monoclinic ordered Cd0.5Zn0.5S (No. 8) was studied in HSE06, where its shortest interatomic distance equals 2.344 Å.